{"compound": "orthorhombic InSbS3(001) with a tetragonal MoO2(100) overlayer", "method": "r2SCAN+rVV10", "remark": "this method failed a lab check: work of separation", "work per unit area to separate the interface into two free surfaces [J/m2]": 0.21}
{"compound": "tetragonal SrTiN2(001) with a cubic YSb(100) overlayer", "method": "r2SCAN+rVV10", "shortest distance across the interface [Å]": 3.36, "interface dipole [eV]": 1.31}